First-principles data

La₆NTe₅ (C2/m, no. 12) by r2SCAN+rVV10 -> calculated VBM–CBM gap 0.00 eV
Sc₂Ti₃TaN₆ (C2/m, no. 12) by r2SCAN -> Ta quadrupolar coupling magnitude 244 MHz, highest-frequency Ta NQR line 51.4 MHz
Ti₆CrBi₂ (P6̄2m, no. 189) by r2SCAN -> Bader partial charge averaged over Ti sites 0.88 e, Bader partial charge averaged over Cr sites -2.11 e, Bader partial charge averaged over Bi sites -1.60 e
Rb₃CuTe₂ (R3̄c, no. 167) by r2SCAN+rVV10 -> volume 44.4 Å^3/atom
BaNiIrP₂ (I4̄m2, no. 119) by r2SCAN -> partial DOS of Ba 5d states at E_F per eV and Ba atom 0.56, partial DOS of Ni 3d states at E_F per eV and Ni atom 0.86, partial DOS of Ir 5d states at E_F per eV and Ir atom 0.71, partial DOS of P 3p states at E_F per eV and P atom 0.44
CaMg8Ag4 (I4/mmm) by r2SCAN (remark: metallic, and in good metals electrons carry most of the heat) -> Pugh's ratio B/G 2.14, longitudinal sound velocity v_L 4.60 km/s, transverse wave speed c_T 2.47 km/s, v_m 2.76 km/s, Debye temperature 298 K, minimum lattice thermal conductivity 0.70 W m⁻¹ K⁻¹
RbTlRhF₆ (P312, no. 149) by r2SCAN -> average electron effective mass 25.00 m₀
Sm₄MgRh (F4̄3m, no. 216) by r2SCAN -> partial DOS of Sm 5d states at E_F per eV and Sm atom 0.84, partial DOS of Rh 4d states at E_F per eV and Rh atom 0.15
Ba4Nb4O11 (P4/mmm) by r2SCAN -> interband imaginary permittivity ε″ at 0.5 eV 16, interband imaginary permittivity ε″ at 0.75 eV 33, interband imaginary permittivity ε″ at 1 eV 17, interband imaginary permittivity ε″ at 1.25 eV 6.9, interband imaginary permittivity ε″ at 1.5 eV 3.0, interband imaginary permittivity ε″ at 2 eV 1.3
Mg₅Rh₂Ag (Pbam, no. 55) by r2SCAN -> unscreened Drude ħω_p 4.39 eV, unscreened plasma energy (minimum over polarisation directions) 3.98 eV, lowest plasmon energy 12.82 eV, localized surface plasmon resonance quality factor −ε_1/ε_2 at 633 nm 0.23, solar-weighted absorptance of an optically thick sample 35 %, luminous transmittance T_lum for a 10 nm thin film 31 %
SrIrSn (C2/m, no. 12) by r2SCAN -> density of states at the Fermi level 0.36 per eV per atom
La₁₂Ni₆Ga (Im3̄, no. 204) by r2SCAN -> Bader partial charge averaged over La sites 0.87 e, Bader partial charge averaged over Ni sites -1.36 e, Bader partial charge averaged over Ga sites -1.80 e
BaAgAlGe₂ (I4̄m2, no. 119) by r2SCAN -> crystal density 6.11 g/cm³
RbCa₂ReN₄ (Pmn2₁, no. 31) by r2SCAN -> electron mass parallel to the b-axis 1.9 m₀, effective electron mass in the c direction 2.5 m₀, a-axis electron effective mass 3.7 m₀
Mg2Au (P-62m) by r2SCAN -> perceptual lightness L* 92, color coordinate a* -2, b* coordinate in CIELAB colour space 2, C* (CIELAB color) 3
V₄O₃F₉ (P1, no. 1) by r2SCAN+U -> ΔE_hull 2 meV per atom, crystal density 3.51 g/cm³